According to HSE06 on r2SCAN geometries, a Zn atom (bonded to 4 O at 1.97 to 2.05 Å) in InGaZnO4 in a low-density amorphous state at 5.53 g/cm³ (non-defective cell, melt-quench realization 3) (remark: such values missed their lab check; a learned potential made the glass) has a nuclear quadrupole coupling constant C_Q of ⁶⁷Zn of 23.6 MHz.